| Crystal | System | Functional | Remark | Mo 3d5/2 XPS peak position on a Fermi-referenced binding-energy scale calibrated with one measured line [eV] | Binding energy offset of the molybdenum 3d5/2 photoemission peak from the substrate's own peak [eV] |
|---|---|---|---|---|---|
| Mo(110)-(2×1) with 0.5 ML of O in threefold hollow sites | surface Mo atom (bonded to O and 10 Mo, and to C and In of the adsorbate; 1.1 Å below the adsorbate-free surface's top heavy atom) beside reacted InMe3 (split into CH3In (on Mo) and 2 × CH3 (on Mo)), coverage = 0.89/nm2 | RPBE ΔSCF on r2SCAN+rVV10 geometries | its lab check passed, but had no case like this; other products may be lower | 228.04 | 0.15 |